DFT results

At the HSE06 hybrid DFT level, Al4N3P (space group Pm) shows a calculated band gap of 1.5 eV.

At the r2SCAN meta-GGA level, ZnInF6 (space group R-3) (+1.8% shear strain between [0001] and [1-100]) shows a calculated band gap of 0.0 eV.